Computed values

PET-OMat-S+D3(BJ) (machine-learned potential) predicts that InGa₃Al₄P₆As₂ [Pm, monoclinic] has a ΔH_f of -0.42 eV atom⁻¹.
PBE+D3(BJ) gives In₃PAsSb [Imm2, orthorhombic] (remark: doubtful: it includes the strain energy of another functional's geometry) a ΔH_f of -0.11 eV atom⁻¹.